Computed values

hexagonal GaInO3, beryllium substitutional on gallium, on 1 of 6 sublattice sites / PET-OMat-S (machine-learned potential) / substitution energy 0.96 eV
scandium(III) sulfide [Fddd, no. 70], tin substitutional on sulfur (site 1 of 2), on 1 of 24 sublattice sites / DD-PBE0 (remark: doubtful: the moment doesn't fit the electron count, so bands are partly filled on this k-mesh) / calculated largest gap near E_F 0.942 eV / calculated gap between the highest occupied and lowest unoccupied levels 0.000 eV / total spin magnetic moment of the cell 1 Bohr magnetons / largest atomic spin magnetic moment 0.262 Bohr magnetons; vs experiment: undoped Sc2S3 (Fddd): band gap 2.8 eV
Ga2SeTe2 [Cc, no. 9] / LDA / m_h* (harmonic average over directions) 0.351 m_e
ScPd, (110) film, about 9 Å thick, with Hf for the outermost Sc / HSE06 / calculated energy gap 0.00 eV
CuRu4Nb3 [I4/mmm, no. 139] / PBEsol (remark: without LO-TO splitting) / top zone-centre optical mode 267 cm^-1
AuRbSeS2(001) surface [C2/c, no. 15], 13.7 Å thick / LDA / electron affinity χ 3.31 eV
CaSrSCl2 [P2/m, no. 10] / HSE06+D3(BJ) / average electron effective mass 0.65 m_e
GaAu2BaGe [I-4m2, no. 119] / r2SCAN / near-Fermi-level density of states (DOS, window half-width ≈ 0.4 eV) 0.444 states/eV per atom